- MgTa2Be3 (P6_3/mmc, No. 194): r2SCAN meta-GGA magnetic moment 0.11 μB/atom
- CNS2F5 (P-1, No. 2): r2SCAN+D4 magnetic moment 0.00 μB/atom
- bismuth monotelluride (P-3m1, No. 164): vdW-DF-cx magnetic moment 0.00 μB/atom
- Pu3Ru (Pnma, No. 62): DFT (PBE) magnetic moment 4.18 μB/atom